When BaPd2Ga2 (C2/c, monoclinic) is calculated with DFT-r2SCAN, the dNN(Pd–Ga) is 2.49 Å and the dNN(Ba–Pd) is 3.28 Å.
We ran DFT-r2SCAN on Ti3Nb2Rh (Cmmm, orthorhombic) and found that its dNN(Ti–Rh) is 2.66 Å and its dNN(Ti–Nb) is 2.69 Å.
When In4Ga5Bi (Pmmn, orthorhombic) is calculated with DFT-r2SCAN, the Ga–Ga nearest-neighbor distance is 2.65 Å, the dNN(In–Ga) is 2.80 Å and the dNN(In–Bi) is 3.06 Å.
We ran r2SCAN+U on K2Ba2NpO6 (C2/m, monoclinic) and found that its dNN(Np–O) is 2.07 Å, its dNN(Ba–O) is 2.63 Å and its dNN(K–O) is 2.71 Å.
We ran r2SCAN+rVV10 on CsTlAg2Br4 (I222) and found that its dNN(Ag–Br) is 2.51 Å, its dNN(Tl–Br) is 3.29 Å and its dNN(Cs–Br) is 3.50 Å.
We ran DFT-r2SCAN on Sr2AmOsO6 (P21/c) and found that its dNN(Os–O) is 1.97 Å, its dNN(Am–O) is 2.25 Å and its dNN(Sr–O) is 2.54 Å.
We ran DFT-r2SCAN on CsCl-type TmCd (Pm-3m, cubic) and found that its dNN(Tm–Cd) is 3.18 Å.
When Pt2Cu (Cmcm, orthorhombic) is calculated with DFT-r2SCAN, the dNN(Pt–Cu) is 2.65 Å.
We ran DFT-r2SCAN on CrMn3P4 (Pm, monoclinic) and found that its dNN(Mn–P) is 2.34 Å and its dNN(Cr–P) is 2.39 Å.
When VCo2Ni8 (C2/m, monoclinic) is calculated with DFT-r2SCAN, the Co–Co nearest-neighbor distance is 2.42 Å, the Ni–Ni nearest-neighbor distance is 2.44 Å and the dNN(V–Ni) is 2.46 Å.
When Al (Im-3m) is calculated with DFT-r2SCAN, the Al–Al nearest-neighbor distance is 2.76 Å.
When C15b HfNi5 is calculated with DFT-r2SCAN, the Ni–Ni nearest-neighbor distance is 2.31 Å and the dNN(Hf–Ni) is 2.75 Å.
We ran DFT-r2SCAN on BaIn2Sn6 (Immm, orthorhombic) and found that its Sn–Sn nearest-neighbor distance is 2.88 Å, its dNN(In–Sn) is 3.26 Å and its dNN(Ba–Sn) is 3.46 Å.
We ran r2SCAN+rVV10 on K3ErTm2Se6 (C2/m, monoclinic) and found that its dNN(Tm–Se) is 2.83 Å, its dNN(Er–Se) is 2.84 Å and its dNN(K–Se) is 3.25 Å.
We ran DFT-r2SCAN on CaMgNi4 (F-43m, cubic) and found that its Ni–Ni nearest-neighbor distance is 2.44 Å, its dNN(Ca–Ni) is 2.88 Å and its dNN(Mg–Ni) is 2.88 Å.
When Sr2Ca3Bi2Cu4O12 (I4/mmm) is calculated with DFT-r2SCAN, the dNN(Cu–O) is 1.88 Å, the dNN(Bi–O) is 2.02 Å, the dNN(Ca–O) is 2.44 Å and the dNN(Sr–O) is 2.60 Å.